Calculations on NaCuC2 in P4/mmm, tetragonal with DFT (PBEsol) yield a stiffness matrix element C33 of 466.3 GPa, a stiffness matrix element C44 of 3.13 GPa and an isotropic Poisson ratio (VRH) of 0.287.
Calculations on WVO4 in I41md, tetragonal with HSE06 hybrid DFT yield a stiffness matrix element C33 of 416.0 GPa, a stiffness matrix element C44 of 134.6 GPa and an isotropic Poisson ratio (VRH) of 0.293.
Calculations on Ca2SCl2 in R-3m with rev-vdW-DF2 yield a stiffness matrix element C33 of 26.98 GPa, a stiffness matrix element C44 of 8.38 GPa and an isotropic Poisson ratio (VRH) of 0.255.
Calculations on ScPt5Zn4 in P4/mmm, tetragonal with DFT (PBEsol) yield a stiffness matrix element C33 of 244.2 GPa, a stiffness matrix element C44 of 90.16 GPa, an isotropic Poisson ratio (VRH) of 0.331, a polycrystalline longitudinal elastic wave velocity v_l of 4.451 km s⁻¹, a S-wave velocity of the polycrystalline material of 2.238 km s⁻¹ and an elastic Debye temperature θ_D of 306.5 K.
Calculations on Y3Cu2Ag in P4/mmm, tetragonal with r2SCAN meta-GGA yield a stiffness matrix element C33 of 113.9 GPa, a stiffness matrix element C44 of 34.69 GPa, an isotropic Poisson ratio (VRH) of 0.308, a polycrystalline longitudinal elastic wave velocity v_l of 4.280 km s⁻¹, a S-wave velocity of the polycrystalline material of 2.252 km s⁻¹ and an elastic Debye temperature θ_D of 268.5 K.
With HSE06 hybrid DFT, we obtain for BaTi4S8 in R-3m, rhombohedral a stiffness matrix element C33 of 63.87 GPa, a stiffness matrix element C44 of 15.54 GPa and an isotropic Poisson ratio (VRH) of 0.245.
With DFT (PBEsol), we obtain for V4CrIr5 in P4/mmm a stiffness matrix element C33 of 440.7 GPa, a stiffness matrix element C44 of 170.8 GPa, an isotropic Poisson ratio (VRH) of 0.300, a polycrystalline longitudinal elastic wave velocity v_l of 5.721 km s⁻¹, a S-wave velocity of the polycrystalline material of 3.056 km s⁻¹ and an elastic Debye temperature θ_D of 429.0 K.
With DFT (PBEsol), we obtain for TaNbMo12 in R-3, rhombohedral a stiffness matrix element C33 of 398.1 GPa, a stiffness matrix element C44 of 137.4 GPa, a highest zone-center phonon frequency of the computed cell of 269.4 1/cm, an energy relative to the composition-weighted average of NbMo6 and TaMo6 in their R-3 forms of -0.305 meV per atom, an isotropic Poisson ratio (VRH) of 0.307 and a polycrystalline longitudinal elastic wave velocity v_l of 6.280 km s⁻¹.